Computed values

tetragonal SrReSi (P4/nmm) by LDA → density of states N(E) averaged over approximately E$_{F}$ ± 0.4 eV 0.854 states/eV per atom
L12 NbRu$_{3}$, W at the Nb position, site fraction 1/8 by HSE06 → density of states N(E) averaged over approximately E$_{F}$ ± 0.4 eV 0.836 states/eV per atom